We ran HSE12s on β-Sn (I41/amd) (-2.4% uniaxial strain along [100]) and found that its density of states within about 0.2 eV of the Fermi energy is 0.402 states/eV per atom, its Fermi velocity averaged over the Fermi surface is 14.46 10⁵ m/s and its uniaxial stress (tension positive) is -1.380 GPa. We ran SevenNet-0 (machine-learned potential) on Hf₂YN₃ (P3̄m1) and found that its atomic volume is 12.5 A^3/atom. When Bi₂Ag₂RbNa₂K (Pm) is calculated with PBEsol, the E_form is -0.25 eV atom⁻¹. When YMg₂As₂ (P3̄m1) is calculated with BLYP, the calculated band gap Eg is 0.00 eV. When ZnCaN (P4₂/mmc) is calculated with HSE06 (remark: without LO-TO splitting), the highest Γ-point phonon frequency is 647 cm-1. We ran r2SCAN on GaPdAl (P6̄m2) and found that its wavenumber of the lowest-lying optical phonon at the Brillouin zone centre (negative if imaginary) is 44.56 cm-1. When RbScTe2 (P-3m1) is calculated with PBEsol, the atomic volume is 33.1 A^3/atom. We ran PBEsol on ordered GaP₀.₅Sb₀.₅ (Cm) (in the Ga₂AsSb lattice) (remark: without LO-TO splitting) and found that its highest Γ-point phonon frequency is 324 cm-1.